fluorite-type platinum dialuminide in Fm-3m, Zn-on-Pt substitution, on 1 of 8 sublattice sites
functional: r2SCAN
density of states within about 0.4 eV of the Fermi level: 0.354 states/eV per atom